Computed values

r²SCAN+rVV10 predicts that Bi₂Nd [Cmcm] has a density of 10.18 g/cm³, an energy above competing phases of 32 meV/atom and a states at Fermi level of 0.42 per eV per atom.
r²SCAN+rVV10 predicts that a (0001) slab of CdBrCl [R3m] has a surface energy of 0.11 J/m².
r²SCAN+U+rVV10 predicts that the (110) surface of K2WOF6 [Cm] has a surface energy of 0.20 J/m².
r²SCAN gives a (130) slab of Nb₂YN₄ [Cmcm] a work function of 2.69 eV.